Within r2SCAN, Ga₂Sb₂NP₃ (P3m1) is found to have a N(E) within ~0.2 eV of EF of 0.183 states/eV per atom.

Pb₃Ge₃S₂Se₄ (P3̄m1) was studied in r2SCAN, where its lattice parameter along the a axis equals 4.108 Å, its unit-cell edge length c equals 20.37 Å, its mass per unit volume equals 6.803 g/cm3 and its mean NN distance equals 2.891 Å.